Computed values

magnesium imide (space group P4/nmm, #129), temperature: 300, carriers: electrons, doping: 19 / DFT-r2SCAN / electron mobility μ_e at 300 K along the second-highest-mobility axis (AMSET): 428 cm²/Vs / relative contribution of polar optical phonons to electron scattering in the pure crystal at 300 K: 87 % / electron POP scattering rate at 300 K (undoped crystal): 12.7 per ps / electron drift mobility μ computed using AMSET at a carrier density of 10¹⁹ cm⁻³ and 300 K: 110 cm²/Vs / n-type electrical conductivity from AMSET at a carrier density of 10¹⁹ cm⁻³ and T = 300 K: 176 S/cm / zT_max (n-type, 300 K, assumed κ_lat): 0.11
Ga2MgTe4 (space group I-4, #82), temperature: 300, carriers: electrons, doping: 19 / DFT-r2SCAN / electron mobility μ_e at 300 K along the second-highest-mobility axis (AMSET): 89 cm²/Vs / relative contribution of polar optical phonons to electron scattering in the pure crystal at 300 K: 98 % / electron drift mobility μ computed using AMSET at a carrier density of 10¹⁹ cm⁻³ and 300 K: 105 cm²/Vs / n-type electrical conductivity from AMSET at a carrier density of 10¹⁹ cm⁻³ and T = 300 K: 169 S/cm / electron deformation potential: 1.1 eV / electronic relative permittivity ε_el provided to AMSET: 7.7